First-principles data

Task: estimate the transition-state theory on r²SCAN+rVV10 (no better than guessing on published processes) result for the initial uptake of MoCl5 after the inhibitor 3-hexyne (100 Pa; a layer with a one-molecule gap in each cell wherever it stays) on uncovered Mo(110) compared with hydroxyl-covered monoclinic ZrO<sub>2</sub>(-111), bridging OH density 4.5 nm⁻² (gas-phase precursor at a pressure of 10 Pa) (remark: this method missed its lab check on sticking probabilities; first steps on ideal surfaces, not a film's selectivity; this approach missed its lab check on selectivity; uptake on Mo(110) may be too high; uptake on ZrO2 is rough).
Answer: base-10 logarithm of the uptake rate on Mo(110) relative to ZrO<sub>2</sub> at 250 °C 0.0, base-10 logarithm of the uptake rate on Mo(110) relative to ZrO<sub>2</sub> at 400 °C 0.0 and base-10 logarithm of the uptake rate on Mo(110) relative to ZrO<sub>2</sub> at 550 °C 0.0